Simulation summary

compound	space group	case	functional	tensile surface stress averaged over directions [N/m]
(0001)-oriented Y₄Rh₉Ge₅ surface	R-3m, #166	half a layer of Ge termination above Y	r2SCAN	2.6